Simulation summary

Compound; System; Theory; Minimum bond distance r_min(As–H) [Å]; Longest As-H bond distance [Å]; Length of the As-Ga bond to the substrate [Å]; Height h above the top non-H atom of the adsorbate-free slab [Å]
pristine GaN (10-10) facet; As atom (bonded to 3 H, and to Ga of the surface) of intact adsorbed AsH3, coverage 1.01 × 10¹⁴ cm⁻²; r2SCAN+rVV10; 1.50; 1.51; 2.60; 2.2